Simulation summary

With PET-MAD-S 1.6 (machine-learned potential), we obtain for Ta₂AlC MAX phase (P6₃/mmc, no. 194) (-2% equibiaxial strain in (11-20)) an energy relative to the unstrained structure of 10.37 meV per atom and an average in-plane stress (tensile positive) of -6.112 GPa. Calculations on Si₃GeSn₂ (P3m1, no. 156) (-0.75% equibiaxial strain in (0001)) with GFN1-xTB (tight binding) yield an energy relative to the unstrained structure of 1.141 meV per atom and an average in-plane stress (tensile positive) of -0.854 GPa. With MEAM (force field), we obtain for δ-Al3Ni2 (P-3m1) (+0.75% shear strain between [0001] and [11-20]) an energy relative to the unstrained structure of 0.103 meV per atom and a τ_shear of 0.310 GPa. Calculations on MgMoN₂ (P6₃/mmc, no. 194) (+6.75% shear deformation between [0001] and [11-20]) with r²SCAN yield an energy relative to the unstrained structure of 24.81 meV per atom and a τ_shear of 12.13 GPa. With GGA-PBEsol, we obtain for SrLaO₄ (Cm, no. 8) (+0.75% equibiaxial strain in (100)) an energy relative to the unstrained structure of 0.493 meV per atom and an average in-plane stress (tensile positive) of 0.613 GPa. With PET-OMat-S (machine-learned potential), we obtain for orthorhombic caesium lead bromide (uniaxially strained by +0.8% along [001]) an energy relative to the unstrained structure of 0.092 meV per atom and a uniaxial stress (tension positive) of 0.089 GPa. Calculations on Si₅C (P-6m2, no. 187) (uniaxially strained by -3% along [1-100]) with MEAM (force field) yield an energy relative to the unstrained structure of 7.908 meV per atom and a uniaxial stress (tension positive) of -5.983 GPa. With PET-OMat-S (machine-learned potential), we obtain for B3 aluminum monophosphide (+3% shear deformation between [110] and [001]) an energy relative to the unstrained structure of 3.553 meV per atom and a τ_shear of 1.818 GPa.